{"formula": "BN", "sg": "No. 216", "case": "O_N, charge 0, spin 1/2, about Td symmetry", "xc": "HSE06", "remark": "this charge is never the stable one; may not be the lowest state of this charge; not fully relaxed; the cell is far too small for this state", "net unpaired spin on all boron atoms combined [electrons]": 0.75, "net unpaired spin on all nitrogen atoms combined [electrons]": 0.23, "net unpaired spin on all oxygen atoms combined [electrons]": 0.02}
{"formula": "monoclinic HfO2", "sg": "P21/c", "case": "N on O's site next to interstitial H, charge +1, spin 1/2, on the O site with 3 Hf at a mean 2.08 Å, about C1 symmetry, nucleus: O with 4 Hf at 2.16 to 2.30 Å and 1 H at 2.38 Å, 2.87 Å from the atom with the most spin", "xc": "HSE06", "remark": "this charge is never the stable one", "isotropic part of the ¹⁷O hyperfine tensor [MHz]": -4.23, "anisotropic ¹⁷O hyperfine coupling constant b (A∥ = a + 2b) [MHz]": -3.61, "¹⁷O NQCC [MHz]": -0.70, "nuclear quadrupole coupling asymmetry η": 0.29, "atomic spin population (Voronoi partitioning) [electrons]": 0.019, "s-orbital spin population in the atom's PAW sphere [electrons]": 0.001}
{"formula": "beta-Si₃N₄", "case": "Pb_Si, charge 0, atom: N with 2 Si at 1.69 Å and 1 Pb at 2.06 Å, 2.1 Å from the defect", "xc": "r2SCAN ΔSCF", "remark": "such values missed their lab check", "N 1s core-level shift relative to the same site in the perfect crystal [eV]": -0.61, "N 1s core-level binding energy shift relative to the average over N sites in the perfect crystal [eV]": -0.51, "initial-state contribution to the N 1s core-level shift relative to the same site in the perfect crystal [eV]": -0.24, "ΔEB(N 1s) due to final-state effects (vs. the same site in the pristine host) [eV]": -0.37}
{"formula": "amorphous In-Zn oxide (In:Zn = 1:1)", "case": "Zn atom (bonded to 4 O; 2.07 Å from the defect) at an O vacancy (charge +2; the missing O was bonded to 3 In and 1 Zn; nearest metals Zn at 2.1 Å, In at 2.4 Å, In at 2.6 Å, In at 2.7 Å and Zn at 2.8 Å)", "xc": "HSE06 on r2SCAN geometries", "remark": "such values missed their lab check; a learned potential made the glass", "⁶⁷Zn NQCC (C_Q) [MHz]": 19.9}
{"formula": "missing O atom with N added, near the boundary of amorphous Al₂O₃ on amorphous In₃GaZn₂O₈", "case": "0.4 Å into the amorphous In3GaZn2O8 from interface 1", "xc": "HSE06", "remark": "one site in one model; a lower structure may be missing; not checked against measurements", "E_reaction (passivation, N₂ reservoir) at EF = E_midgap of amorphous In₃GaZn₂O₈, negative for exothermic [eV]": 4.86, "passivation reaction energy with NH₃ as source and 3/2 H₂ as by-product, EF at mid-gap of amorphous In₃GaZn₂O₈ (negative if exothermic) [eV]": 5.97}
{"formula": "surface reaction SiH(CH₃)₃_ads → Si(CH₃)₃_ads + H_ads on Ir(111) with 11.6 × 10¹⁴ cm⁻² of preadsorbed F", "case": "1.03 nm² cell", "xc": "r2SCAN+rVV10//rev-vdW-DF2", "remark": "the same calculation in rev-vdW-DF2 missed its lab check on clean surfaces' barriers; an adsorbed state may be short-lived; the top lies below the separated reactants or products", "energy barrier for the surface reaction from the adsorbed initial state [eV]": -0.15}
{"formula": "I transfer from adsorbed SiCl₂I₂ to the Mo/Si-terminated tetragonal MoSi₂(110) surface to give SiCl₂I* and I*", "xc": "harmonic transition-state theory on r2SCAN+rVV10//rev-vdW-DF2", "remark": "the same calculation in rev-vdW-DF2 missed its lab check on barriers; the barrier may be too low, as DFT didn't follow the whole path", "lg(k_fwd/s⁻¹) at 200 °C": 9.5, "lg(k_fwd/s⁻¹) at 300 °C": 10.0, "lg(k_fwd/s⁻¹) at 400 °C": 10.4, "log10 of the reverse rate coefficient in s⁻¹ per surface site at 300 °C, for unit coverages of the reacting species": 4.3, "log10 of the reactive sticking coefficient at 300 °C": 0.0}
{"formula": "a-InGaO (In:Ga = 3:1)", "case": "O atom (bonded to 4 In at 2.29 to 2.33 Å), defect-free, quenched sample 4", "xc": "r²SCAN", "remark": "such values missed their lab check; a learned potential made the glass; the sign means little, as η is near 1", "C_Q (e²qQ/h) of ¹⁷O [MHz]": 2.61, "asymmetry parameter of the nuclear quadrupole interaction": 0.92}
{"formula": "H atom transfer from adsorbed CHCCHCCF₂ to the Al-terminated θ-CuAl₂(001) surface, leaving CCCHCCF₂*", "xc": "harmonic transition-state theory on r2SCAN+rVV10//rev-vdW-DF2", "remark": "the same calculation in rev-vdW-DF2 missed its lab check on barriers", "lg(k_fwd/s⁻¹) at 200 °C": -0.1, "lg(k_fwd/s⁻¹) at 300 °C": 2.2, "lg(k_fwd/s⁻¹) at 400 °C": 3.9, "log10 of the reverse rate coefficient in s⁻¹ per surface site at 300 °C, for unit coverages of the reacting species": 5.6, "log10 of the reactive sticking coefficient at 300 °C": 0.0}
{"formula": "fluorine–lead neutral-atom pair in isolation", "case": "lowest electronic state found, spin-unrestricted", "xc": "scalar-relativistic r2SCAN", "⟨S²⟩ value at R = 0.6 Å": 3.76, "⟨S²⟩ value at R = 0.7 Å": 0.76, "⟨S²⟩ value at R = 0.8 Å": 0.76, "⟨S²⟩ value at R = 0.9 Å": 3.76, "⟨S²⟩ value at R = 1 Å": 3.76, "⟨S²⟩ value at R = 1.1 Å": 0.76}
{"formula": "CO₂(ads) on Al₃Ta(110) with Al termination", "xc": "r2SCAN+rVV10//rev-vdW-DF2", "remark": "the same calculation in rev-vdW-DF2 missed its lab check", "adsorption energy (negative values indicate binding) [eV]": -1.03, "formation energy E_f with respect to gaseous H₂O, CH₄ and H₂ [eV]": 1.30}
{"formula": "gas-phase reaction PH2(NiPr2) → PH + HNiPr2", "xc": "CCSD(T)//PBE0-D3(BJ)", "remark": "not checked against measurements", "298 K reaction enthalpy [kJ mol⁻¹]": 189.9}
{"formula": "hydroxylated α-cristobalite SiO₂(101) with 4.9 single silanols per nm²", "case": "reaction O-SiMe2(NMe2)* + H2O2 → O-SiMe(NMe2)(OMe)* + H2O (oxidant's insertion; following O-H* + SiMe2(NMe2)2 → O-SiMe2(NMe2)* + HNMe2; the grafted Si is bonded to one O of the surface), 1.63 nm² cell", "xc": "ωB97M-V//r2SCAN+rVV10", "remark": "not checked against measurements; a structure isn't fully relaxed", "activation barrier from the adsorbed state [eV]": 2.64, "ΔE‡ measured from the infinitely separated reactants [eV]": 1.98, "ΔE‡_rev (adsorbed products) [eV]": 6.34}
{"formula": "Ga adatom on free-standing graphene with a tetravacancy (one C and its three nearest neighbours removed)", "xc": "rev-vdW-DF2 on r2SCAN+rVV10 geometries", "remark": "not checked against measurements", "trans-sheet penetration energy barrier measured from the as-landed position [eV]": 2.34}
{"formula": "gas-phase dissociation Mo(tBu)F5⁺ (in loosely held pieces) → MoF5 + tBu⁺", "xc": "ωB97M-V//ωB97X-D3(BJ)", "remark": "not checked against measurements", "energy of dissociation at 0 K [eV]": 0.37}
{"formula": "SiClF₃(a) → SiClF₂(a) + F(a) on the (110) face of CsCl-prototype RuSi terminated by both Ru and Si", "xc": "rev-vdW-DF2", "remark": "this method missed its lab check; the saddle is mainly another motion than the bond's breaking", "energy barrier for the surface reaction from the adsorbed initial state [eV]": 0.84, "apparent activation energy relative to the gas-phase reactant [eV]": 0.57}
{"formula": "MoO₂(ads) on Mo₃Si(110) with Si termination", "xc": "RPBE//rev-vdW-DF2", "remark": "the same calculation in rev-vdW-DF2 missed its lab check", "adsorption energy (negative values indicate binding) [eV]": -4.67, "formation energy with Mo(s), H₂O(g) and H₂(g) as reference states [eV]": -1.08}
{"formula": "one excess In atom in hydrogenated a-SiCN at 39 at.% H", "case": "charge +1, mean over cells' lowest sites", "xc": "r²SCAN", "remark": "the glass is a bond-switching model", "Bader charge of In [e]": 0.75, "total magnetization [Bohr magnetons]": 0}
{"formula": "a-GaZnO (Ga:Zn = 1:5)", "case": "O atom (neighbours Zn at 1.87 Å (which has 4 O), Zn at 1.88 Å (3 O), Zn at 1.94 Å (4 O); 2.78 Å from the defect) at interstitial H (charge -1; as H on metal; nearest metals Zn at 1.6 Å, Zn at 1.8 Å, Zn at 1.9 Å, Zn at 3.3 Å and Zn at 3.4 Å)", "xc": "LAK on r2SCAN geometries", "remark": "such values missed their lab check; a learned potential made the glass; usually not the lowest form at this charge", "C_Q (e²qQ/h) of ¹⁷O [MHz]": 3.61, "asymmetry parameter of the nuclear quadrupole interaction": 0.57}
{"formula": "Nb₃Be₂", "sg": "No. 127", "xc": "r2SCAN with spin–orbit coupling", "remark": "not checked against measurements", "(ρ₀λ)_a, constant mean free path [×10⁻¹⁶ Ω m²]": 10.9, "ρ₀λ product along c (constant mean free path approximation) [×10⁻¹⁶ Ω m²]": 7.55, "ρλ averaged over directions at constant λ [×10⁻¹⁶ Ω m²]": 9.50}
{"formula": "the reaction NiO(Me-amd)* → NiO* + Me-amd* on Ni(111)", "case": "Me-amd: N,N'-dimethylacetamidinate", "xc": "rev-vdW-DF2", "remark": "this method puts whole depositions too far uphill", "reaction energy at infinite separation of the adsorbed species [eV]": 0.60}
{"formula": "Ge", "case": "Hᵢ-V_Ge, at the measured lattice, charge -3, atom: Ge with 1 H at 1.54 Å and 3 Ge at 2.43 to 2.44 Å, 1.5 Å from the defect", "xc": "HSE06 ΔSCF on r2SCAN geometries", "remark": "such values missed their lab check; one k-point can split like atoms by about 0.3 eV", "Ge 2p XPS chemical shift relative to the defect-free host [eV]": -0.64}
{"formula": "SiFI₃(a) → SiI₃(a) + F(a) step on the C49-TiSi₂(021) slab terminated by Si (bulk cell with a < c < b)", "xc": "r2SCAN+rVV10//rev-vdW-DF2", "remark": "the same calculation in rev-vdW-DF2 missed its lab check; the path may rise further; only an estimate, as no saddle converged", "energy barrier for the surface reaction from the adsorbed initial state [eV]": 0.14, "apparent activation energy relative to the gas-phase reactant [eV]": -0.44}
{"formula": "clean (110)-oriented GaAs surface", "case": "O atom (bonded to H and C, and to Ga of the surface) of intact adsorbed MeOH, coverage 0.74 per nm²", "xc": "r2SCAN on r2SCAN+rVV10 geometries", "ground-state partial charge on O from Bader analysis [e]": -1.25, "net Bader charge of the core-ionized oxygen atom, core-hole charge included [e]": -0.81, "screening electrons gained by the adsorbate with the core hole (Bader count, which overstates charge transfer)": 0.28}
{"formula": "the gas-phase protolysis MoO2F2 + HI → MoO2FI + HF", "xc": "PBE0-D3(BJ)//ωB97X-D3(BJ)", "remark": "the same calculation in ωB97M-V missed its lab check on transition metals' reaction enthalpies", "ΔHr(T = 298 K) [kJ mol⁻¹]": -5.5}
{"formula": "boron-doped zinc blende GaN, 12.5 at.% on the cation sublattice", "case": "stress-free, one quasi-random Ga42B6N48 cell", "xc": "PBEsol", "remark": "not checked against measurements", "cell parameter a [Å]": 4.386}
{"formula": "gaseous SnCl3(dmae)", "case": "dmae: 2-dimethylaminoethoxo", "xc": "PBE0-D3(BJ)", "molecular dipole moment [D]": 7.44, "energy of the highest occupied molecular orbital [eV]": -8.23, "calculated frontier orbital energy gap [eV]": 6.15, "ZPE [kJ mol⁻¹]": 393.9, "standard absolute molar entropy, 298 K [J/(mol K)]": 486, "strongest infrared absorption peak, harmonic wavenumber [cm-1]": 366}
{"formula": "bare W(110)", "case": "reaction F* + BF2* → BF3 (ligand's removal by a reducing agent's fragment; following BF3 → BF2* + F*; the grafted B is bonded to two W of the surface), 1.13 nm² cell", "xc": "rev-vdW-DF2//r2SCAN+rVV10", "remark": "not checked against measurements", "activation energy barrier (Ea) [eV]": 0.22, "ΔE‡_rev (adsorbed products) [eV]": 0.32}
{"formula": "a-Al₂O₃/a-SiO₂ stack", "case": "interface 2", "xc": "HISS", "remark": "one small model of the interface; the same calculation in HSE06 missed its lab check", "EV(a-Al₂O₃) − EV(a-SiO₂) [eV]": 0.54, "height of the amorphous SiO₂ conduction band edge above that of amorphous Al₂O₃ [eV]": 1.49}
{"formula": "InGaZnO₄ (amorphous, low density, 4.75 g/cm³)", "case": "In atom (bonded to 5 O at 2.08 to 2.27 Å), defect-free, quenched sample 8", "xc": "r2SCAN with semicore states", "remark": "such values missed their lab check, which had only other elements; a learned potential made the glass", "quadrupole coupling constant C_Q of ¹¹⁵In [MHz]": -177}
{"formula": "Ga dangling bond (backed by three N) with Ge in place of the Ga near the interface of Al2SiO5 on GaN(0001)", "case": "0.8 Å into the GaN from interface 1, the Ga face, (0001), of GaN against Al2SiO5", "xc": "r²SCAN", "remark": "one site in one model; not checked against measurements", "passivation reaction energy (negative if exothermic) exchanging atoms with Ge and α-Ga (Fermi level at mid-gap of GaN) [eV]": 1.25}
{"formula": "freestanding anatase (I41/amd) TiO₂ (110) slab with 6 cation layers", "case": "bare", "xc": "one-shot HSE06 on r2SCAN+rVV10 orbitals and geometries", "remark": "not checked against measurements; one-shot gaps come out too wide in this compound; the k-mesh can miss a band edge", "EA (bulk band edge, mean of both faces) [eV]": 3.81}